First-principles data

compound	system	theory	remark	yttrium-89 principal hyperfine coupling closest to zero [MHz]	intermediate-magnitude principal value of the ⁸⁹Y hyperfine tensor [MHz]	⁸⁹Y principal hyperfine coupling constant (largest in magnitude) [MHz]
C-type yttrium(III) oxide	Ti atom occupying an Y lattice site (TiY), charge +2, spin 1/2, on the Y site with 6 O at a mean 2.28 Å, about C1 symmetry, nucleus: Y with 6 O at 2.21 to 2.39 Å, 2.32 Å from the atom with the most spin	DFT-HSE06	the isotropic part lacks core polarization	5.84	6.15	6.39